Computed values

Calculations on tetragonal AlInV$_{4}$ [No. 123] with r²SCAN yield a number of 3p electrons per aluminum atom in filled states of 2.5 and a centroid of the occupied Al 3p PDOS (E$_{F}$ = 0) of -2.72 eV.
With r²SCAN+rVV10, we obtain for C4H8Br4Si [P-421c] a mean atoms-in-molecules (AIM) basin volume for Si of 4.4 Å^3, a mean atoms-in-molecules (AIM) basin volume for C of 12.6 Å^3, a mean atoms-in-molecules (AIM) basin volume for H of 5.9 Å^3 and a mean atoms-in-molecules (AIM) basin volume for Br of 36.5 Å^3.
Calculations on La5S4Br [R-3m] with r²SCAN+rVV10 yield a shortest La–S bond length of 2.87 Å and a shortest La–Br bond length of 3.13 Å.
Calculations on trigonal GaLuTeO$_{6}$ [No. 149] with r²SCAN yield an O quadrupolar coupling constant C$_{Q}$ (absolute value) of 6.14 MHz and a highest NQR transition frequency for O of 1.67 MHz.